Calculated properties

LDA predicts that TiBi<sub>2</sub>MgO<sub>6</sub> (R3) (+0.8% biaxial strain in the (0001) plane) has a calculated smallest direct gap of 2.551 eV. HSE06@PBE predicts that barium orthoplumbate (Pbam) (on the lattice of Sr2PbO4) has a calculated smallest direct gap of 3.269 eV.